| formula | space group | case | functional | remark | result |
|---|---|---|---|---|---|
| ZnO | P6_3mc | wurtzite, equibiaxial tensile strain in the (10-10) plane, out-of-plane stress relaxed | HSE06 on r2SCAN geometries | past the first instability in r2SCAN; on a coarse k-mesh that may miss the band edges | Eg at σ_max(r2SCAN) 1.58 eV |
| SiC | P6_3mc | wurtzite, (0001)[1-100] shear, all other stress components relaxed | r²SCAN | on a k-mesh that may miss the band edges | calculated bandgap under a shear strain of 35% 0.22 eV |